Simulation summary

Formula; System; Method; Remark; Result
amorphous oxide with a metal composition of In:Ga:Zn = 3:1:1; "O atom (bonded to 2 In and 1 Ga; 3.15 Å from the defect) at interstitial H (charge -1; as a hydroxyl; nearest metals Ga at 2.4 Å, In at 2.5 Å, In at 2.6 Å, Ga at 2.9 Å and In at 3.1 Å)"; DFT (r2SCAN); "not checked against measurements; a learned potential made the glass; it may ionize in a larger cell; metals trap two of the electrons, and in HSE06 such forms are almost never as stable as charge +1; includes a lasting rearrangement of the glass; without the cell's charged background, about 0.2 eV higher per unit of positive charge; with the core hole its sign may differ"; "initial-state chemical shift of the O 1s binding energy from its mean in the defect-free film -0.27 eV; change in the atom's initial-state O 1s binding energy on introducing the defect -0.30 eV"
amorphous In-Ga-Zn oxide (In:Ga:Zn = 10:1:1); "O atom (bonded to 3 In and 1 Ga; 3.77 Å from the defect) at interstitial H (charge +1; as a hydroxyl; nearest metals Zn at 2.5 Å, In at 2.7 Å, In at 2.8 Å, In at 2.8 Å and In at 3.4 Å)"; DFT (r2SCAN); "not checked against measurements; a learned potential made the glass; without the cell's charged background, about 0.2 eV higher per unit of positive charge; with the core hole its sign may differ"; "initial-state chemical shift of the O 1s binding energy from its mean in the defect-free film 0.11 eV; change in the atom's initial-state O 1s binding energy on introducing the defect 0.06 eV"
amorphous oxide with a metal composition of In:Ga:Zn = 2:3:1; O atom (neighbours Ga at 1.80 Å (which has 4 O), Ga at 1.89 Å (4 O), Zn at 2.14 Å (5 O)), defect-free, quenched sample 7; DFT (r2SCAN); "not checked against measurements; a learned potential made the glass"; initial-state chemical shift of the O 1s binding energy from its mean in the defect-free film -0.56 eV
amorphous oxide with a metal composition of In:Ga:Zn = 1:2:1; "O atom (bonded to 1 In, 1 Ga and 1 Zn; 3.03 Å from the defect) at an O vacancy (charge +2; the missing O was bonded to 1 In and 2 Ga; nearest metals In at 2.4 Å, Ga at 2.4 Å, Zn at 2.7 Å, Zn at 2.8 Å and Zn at 3.0 Å)"; DFT (r2SCAN); "not checked against measurements; a learned potential made the glass; without the cell's charged background, about 0.2 eV higher per unit of positive charge; with the core hole its sign may differ"; "initial-state chemical shift of the O 1s binding energy from its mean in the defect-free film -0.41 eV; change in the atom's initial-state O 1s binding energy on introducing the defect -0.10 eV"
amorphous Ga-Zn mixed oxide with a molar Ga-to-Zn ratio of 1:1; "O atom (bonded to 1 Ga and 3 Zn; 3.44 Å from the defect) at interstitial H (charge -1; as a hydroxyl; nearest metals Zn at 2.5 Å, Ga at 2.6 Å, Ga at 2.6 Å, Zn at 2.7 Å and Zn at 2.9 Å)"; DFT (r2SCAN); "not checked against measurements; a learned potential made the glass; metals trap two of the electrons; without the cell's charged background, about 0.2 eV higher per unit of positive charge; with the core hole its sign may differ"; "initial-state chemical shift of the O 1s binding energy from its mean in the defect-free film 0.03 eV; change in the atom's initial-state O 1s binding energy on introducing the defect -0.52 eV"
low-density a-InGaZnO₄ model with ρ = 4.75 g·cm⁻³; "O atom (bonded to 1 In and 2 Ga; 3.71 Å from the defect) at an O vacancy holding two H (charge 0; as two H on metals; the missing O was bonded to 2 In, 1 Ga and 1 Zn; nearest metals In at 2.0 Å, Ga at 2.3 Å, Zn at 2.6 Å, In at 2.6 Å and Zn at 3.5 Å)"; DFT (r2SCAN); "not checked against measurements; a learned potential made the glass; includes a lasting rearrangement of the glass; with the core hole its sign may differ"; "initial-state chemical shift of the O 1s binding energy from its mean in the defect-free film -0.16 eV; change in the atom's initial-state O 1s binding energy on introducing the defect 0.20 eV"
amorphous In-Zn mixed oxide with a molar In-to-Zn ratio of 5:1; "O atom (bonded to 4 In; to 3 In without the defect; 2.73 Å from the defect) at an O vacancy holding one H (charge -1; as H on metal; the missing O was bonded to 4 In; nearest metals In at 1.7 Å, In at 2.4 Å, In at 2.4 Å, In at 2.8 Å and Zn at 3.4 Å)"; DFT (r2SCAN); "not checked against measurements; a learned potential made the glass; metals trap two of the electrons, and in HSE06 such forms are almost never as stable as charge +1; without the cell's charged background, about 0.2 eV higher per unit of positive charge; with the core hole its sign may differ"; "initial-state chemical shift of the O 1s binding energy from its mean in the defect-free film 0.06 eV; change in the atom's initial-state O 1s binding energy on introducing the defect 0.41 eV"
amorphous Ga-Zn oxide (Ga:Zn = 5:1); "O atom (bonded to 3 Ga; 3.03 Å from the defect) at an O vacancy (charge 0; the missing O was bonded to 3 Ga; nearest metals Ga at 1.4 Å, Ga at 1.6 Å, Ga at 2.6 Å, Ga at 3.3 Å and Ga at 3.3 Å)"; DFT (r2SCAN); "not checked against measurements; a learned potential made the glass; includes a lasting rearrangement of the glass; with the core hole its sign may differ"; "initial-state chemical shift of the O 1s binding energy from its mean in the defect-free film 0.30 eV; change in the atom's initial-state O 1s binding energy on introducing the defect -0.21 eV"